optB88-vdW on rev-vdW-DF2 geometries predicts that an ordered monolayer of the thiol C12H26S (R-SH → RS* + ½ H2, R = dodecyl) on bare Cu(111) (4.55 molecules per nm², 1 per cell) (remark: not checked against measurements; noisy by about 0.05 eV) has a work function of the bare surface of 5.09 eV. optB88-vdW on rev-vdW-DF2 geometries predicts that an ordered monolayer of the carboxylic acid C13H10O2 (R-COOH → RCOO* + ½ H2, R = biphenyl-4-yl) on bare W(110) (4.72 molecules per nm², 2 per cell) (remark: not checked against measurements; noisy by about 0.05 eV) has a work function of the bare surface of 5.06 eV. optB88-vdW on rev-vdW-DF2 geometries predicts that an ordered monolayer of the thiol C6H6S (R-SH → RS* + ½ H2, R = phenyl) on bare (110)-oriented molybdenum surface (4.09 molecules per nm², 2 per cell) (remark: not checked against measurements; noisy by about 0.05 eV) has a work function of the bare surface of 4.85 eV. BEEF-vdW on rev-vdW-DF2 geometries gives an ordered monolayer of the thiol C18H38S (R-SH → RS* + ½ H2, R = octadecyl) on bare Ag(111) (5.56 molecules per nm², 2 per cell) (remark: not checked against measurements) a work function of the bare surface of 4.65 eV.